First-principles data

melt-quenched amorphous Si-Al-P-O (cation ratio Si:Al:P = 84:10:6) / r2SCAN with HSE06's shift (remark: a learned potential made the glass) / calculated Tauc gap 7.55 eV / refractive index at 633 nm 1.478
melt-quenched amorphous Te-Se-Ge-Ga (24 at.% Se, 11 at.% Ge and 9 at.% Ga, balance Te) / r2SCAN with HSE06's shift (remark: a learned potential made the glass; this method failed a lab check: Tauc gap, between like materials) / calculated Tauc gap 0.809 eV
melt-quenched amorphous Y-Nb-O (cation ratio Y:Nb = 86:14) / r2SCAN with HSE06's shift (remark: a learned potential made the glass) / calculated Tauc gap 4.64 eV / refractive index at 633 nm 2.023
melt-quenched amorphous AlHfON (23 at.% Al, 18.1 at.% Hf, 35.3 at.% O and 23.6 at.% N) / r2SCAN with HSE06's shift (remark: a learned potential made the glass) / calculated Tauc gap 4.03 eV / refractive index at 633 nm 2.115
melt-quenched amorphous zirconium aluminum tantalum oxide (Zr$_{0.48}$Al$_{0.29}$Ta$_{0.23}$O$_{1.97}$) / r2SCAN with HSE06's shift (remark: a learned potential made the glass) / calculated Tauc gap 5.03 eV / refractive index at 633 nm 2.052
amorphous Al54Si46 oxynitride with 11% N / r2SCAN with HSE06's shift (remark: a learned potential made the glass) / calculated Tauc gap 5.90 eV / refractive index at 633 nm 1.638
melt-quenched amorphous zirconium yttrium hafnium oxide (Zr$_{0.61}$Y$_{0.24}$Hf$_{0.15}$O$_{1.88}$) / r2SCAN with HSE06's shift (remark: a learned potential made the glass) / calculated Tauc gap 5.15 eV / refractive index at 633 nm 2.126
melt-quenched amorphous Zr-Si-Hf-O (cation ratio Zr:Si:Hf = 41:33:26) / r2SCAN with HSE06's shift (remark: a learned potential made the glass) / calculated Tauc gap 5.44 eV / refractive index at 633 nm 1.927
amorphous Hf53Mg47 oxynitride with 15% N / r2SCAN with HSE06's shift (remark: a learned potential made the glass) / calculated Tauc gap 4.35 eV / refractive index at 633 nm 2.019
melt-quenched amorphous silicon gallium tin indium oxide (Si$_{0.3}$Ga$_{0.29}$Sn$_{0.21}$In$_{0.2}$O$_{1.755}$) / r2SCAN with HSE06's shift (remark: a learned potential made the glass) / calculated Tauc gap 3.32 eV / refractive index at 633 nm 1.829
melt-quenched amorphous HZO (Hf:Zr = 86:14) / r2SCAN with HSE06's shift (remark: a learned potential made the glass) / calculated Tauc gap 5.32 eV / refractive index at 633 nm 2.116
melt-quenched amorphous Se-Te-Ge (33 at.% Te and 17 at.% Ge, balance Se) / r2SCAN with HSE06's shift (remark: a learned potential made the glass; this method failed a lab check: Tauc gap, between like materials) / calculated Tauc gap 1.11 eV